First-principles data

PBE0-D3(BJ)//ωB97X-D3(BJ) run on loss of F⁻ from WSF4 on gas-phase electron attachment to leave neutral WSF3 (remark: not checked against measurements) finished: Eth (thermochemical, 0 K) = 2.08 eV
ωB97M-V//ωB97X-D3(BJ) run on W(C2H4)(CO)4⁻(g) → W(C2H4)(CO)3⁻(g) + CO(g) (remark: not checked against measurements) finished: 0 K dissociation energy = 1.60 eV
RPBE on r2SCAN geometries run on Ta2N (P-31m), neutral Ta vacancy (remark: not checked against measurements) finished: formation energy referenced to bulk Ta = 2.24 eV
PBE0-D3(BJ)//ωB97X-D3(BJ) run on gaseous SiI3, name: triiodosilyl radical (remark: not checked against measurements) finished: vertical ionization potential = 8.02 eV, electron affinity at the fixed neutral geometry = 2.27 eV, EA_adiab = 3.12 eV, VDE (anion) = 3.56 eV